Computed values

Crystal  System  Functional  Remark  Result
reaction Ir(Me-amd)(CO)2* → Ir(Me-amd)(CO)* + CO* on Ir(111)  Me-amd: N,N'-dimethylacetamidinate  rev-vdW-DF2  this method missed its lab check  activation barrier from the adsorbed reactant 0.07 eV; energy of the transition state relative to the gas-phase reactant -3.32 eV
the reaction Ti(CH3NCH2)* → Ti* + CH3NCH2* on Si-terminated C54-TiSi2(111)  -  RPBE//rev-vdW-DF2  the saddle has no imaginary mode on a rigid slab; an earlier saddle may be higher  activation barrier from the adsorbed reactant 0.98 eV
the reaction cyclo[CCHCHCHCH]* → cyclo[CCCHCHCH]* + H* on Al/Co-terminated CoAl(110)  -  RPBE//rev-vdW-DF2  -  activation barrier from the adsorbed reactant 0.31 eV
the reaction cyclo[CH(SiH)CHCHCHCH]* → cyclo[CH(Si)CHCHCHCH]* + H* on Si-terminated CoSi2(111)  -  RPBE//rev-vdW-DF2  -  activation barrier from the adsorbed reactant 1.00 eV
reaction Ru(acac)(CO)* → Ru(acac)* + CO* on Ru(10-11)  acac: acetylacetonate  r2SCAN+rVV10//rev-vdW-DF2  the same calculation in rev-vdW-DF2 missed its lab check  activation barrier from the adsorbed reactant 0.57 eV
Ti(NH)Cl2* dissociation to Ti(NH)Cl* + Cl* on the TiN(100) surface exposing both N and Ti  -  rev-vdW-DF2  this method missed its lab check  activation barrier from the adsorbed reactant 1.22 eV
reaction Mo((CH3)3CN)2(N(CH3)2)2* → Mo((CH3)3CN)2(N(CH3)2)* + N(CH3)2* on Mo(110) precovered with 3.4 N(CH3)2 per nm²  supercell area of 1.75 nm²  RPBE//rev-vdW-DF2  the reactant is unbound in this method, so this means little  activation barrier from the adsorbed reactant 4.90 eV
COH* dissociation to CO* + H* on the RhAl(110) surface exposing both Al and Rh  -  r2SCAN+rVV10//rev-vdW-DF2  the same calculation in rev-vdW-DF2 missed its lab check  activation barrier from the adsorbed reactant 0.90 eV
the reaction SiH3F* → SiH3* + F* on Si-terminated NiSi2(111)  -  rev-vdW-DF2  this method missed its lab check  activation barrier from the adsorbed reactant 0.91 eV; energy of the transition state relative to the gas-phase reactant 0.66 eV
NH3* → NH2* + H* on the Si-terminated NbSi2(10-12) surface  -  rev-vdW-DF2  this method missed its lab check  activation barrier from the adsorbed reactant 1.00 eV; energy of the transition state relative to the gas-phase reactant 0.10 eV
the reaction Ni(CH3N(CH3)CH2CHN(CH3)CH3)Cl2* → NiCl2* + CH3N(CH3)CH2CHN(CH3)CH3* on Al/Ni-terminated NiAl(110)  -  optB88-vdW//rev-vdW-DF2  the same calculation in rev-vdW-DF2 missed its lab check; the barrier may be far too high, as the path may not begin at the reactant's lowest pose  activation barrier from the adsorbed reactant 1.21 eV
reaction Mo((CH3)3CN)2(N(CH3)2)2(NH)* → Mo((CH3)3CN)2(HN(CH3)2)(N(CH3)2)N* on Mo/N-terminated β-Mo2N(001)  -  RPBE//rev-vdW-DF2  further bonds break past the saddle  activation barrier from the adsorbed reactant 1.23 eV
*CH3CH → *CH3C + *H over Co(0001)  -  optB88-vdW//rev-vdW-DF2  the same calculation in rev-vdW-DF2 missed its lab check  activation barrier from the adsorbed reactant 0.10 eV
the reaction W((CH3)3CN)* → W(CH3C(CH2)(CH3)N)* + H* on W(110)  -  rev-vdW-DF2  this method missed its lab check; a bond is so stretched that an adsorbate may be little more than its pieces; a ligand is bound by another atom than usual; the barrier may be far too high, as the path may not begin at the reactant's lowest pose  activation barrier from the adsorbed reactant 1.26 eV
the reaction Cu(hfac)2* → Cu(CF3C(O)CC(CF3)O)(hfac)* + H* on Al-terminated θ-CuAl2(001) precovered with 3.8 C2H5 per nm²  1.83 nm² cell, hfac: hexafluoroacetylacetonate  optB88-vdW//rev-vdW-DF2  the same calculation in rev-vdW-DF2 missed its lab check on clean surfaces' barriers; the surface itself rearranges; the barrier may be too high, as the path starts above the reactants' lowest state; the layer rearranges into a higher form than its reference, and a lower one may exist  activation barrier from the adsorbed reactant 2.52 eV
SiCl2I2(a) → SiCl2I(a) + I(a) on the Si-terminated (112) face of the tetragonal polymorph of MoSi2  -  r2SCAN+rVV10//rev-vdW-DF2  the same calculation in rev-vdW-DF2 missed its lab check; an adsorbate has partly split  activation barrier from the adsorbed reactant 0.18 eV
scission of chemisorbed SiClF2 into adsorbed SiClF and adsorbed F on CsCl-type RuSi(110) with Ru/Si termination  -  rev-vdW-DF2  this method missed its lab check  activation barrier from the adsorbed reactant 1.18 eV
Al(C2H5)F* → AlF* + C2H5* on the Al-terminated γ-TiAl (110) surface  -  rev-vdW-DF2  this method missed its lab check; the top lies below the separated reactants or products  activation barrier from the adsorbed reactant 0.50 eV
CH3NCH* → CH3NC* + H* on the Al-terminated RuAl(100) surface  -  r2SCAN+rVV10//rev-vdW-DF2  the same calculation in rev-vdW-DF2 missed its lab check  activation barrier from the adsorbed reactant 1.03 eV
*AlH2 → *AlH + *H over Pt(111)  -  rev-vdW-DF2  this method missed its lab check; a bond is so stretched that an adsorbate may be little more than its pieces  activation barrier from the adsorbed reactant 0.04 eV
*CHCO → *CHC + *O over Ni(111)  -  optB88-vdW//rev-vdW-DF2  the same calculation in rev-vdW-DF2 missed its lab check  activation barrier from the adsorbed reactant 1.70 eV
SiF3* → SiF2* + F* step on the Si-terminated PtSi(011) slab (axes b < a < c)  -  r2SCAN+rVV10//rev-vdW-DF2  the same calculation in rev-vdW-DF2 missed its lab check  activation barrier from the adsorbed reactant 0.74 eV
scission of SiH4* into SiH3* and H* on the (100) face of the δ phase of Ni2Si terminated by Ni (axes b < a < c)  -  RPBE//rev-vdW-DF2  -  activation barrier from the adsorbed reactant 0.02 eV; energy of the transition state relative to the gas-phase reactant -1.08 eV
cyclo[CH(SiI)CHCHCHCH](a) → cyclo[CH(Si)CHCHCHCH](a) + I(a) step on a Mo3Si(110) slab with Si termination  -  RPBE//rev-vdW-DF2  the top lies below the separated reactants or products  activation barrier from the adsorbed reactant -0.04 eV